According to r²SCAN, LiThNS (R-3m) (remark: without LO-TO splitting) has a highest Γ-point phonon frequency of 571 cm-1.